Computed values

Al4 In2 Se3 Te3, nanosheet / DFT-PBE (remark: doubtful) / ionization potential (IP) 5.39 eV
Al3 As1 Sb2 (Cm, #8), neutral aluminum monovacancy (next to 1 As and 3 Sb), 30 atoms per supercell / DFT-r2SCAN (remark: doubtful: the moment doesn't fit the electron count, so bands are partly filled on this k-mesh) / net spin magnetization integrated over the cell 1.25 μ_B / maximum local spin moment 0.180 μ_B
MgCd4ZnSe3S3 (Pm) / BLYP / electron band mass 0.13 m_0
C1 N1 Nb1 Ta1(11-20) slab (R3m, #160), 6.3 Å thick film / DFT-PBEsol / nearest-neighbor distance averaged over all atoms 2.086 angstrom / film thickness (nucleus to nucleus) 4.758 angstrom / smallest interatomic separation 2.024 angstrom